DFT-r2SCAN predicts that cubic TbH₃ has an ωp of 1.48 eV, an rms electron group velocity at EF of 3.29 ×10⁵ m/s and an electrical resistivity times electron MFP of 88.8 ×10⁻¹⁶ Ω m².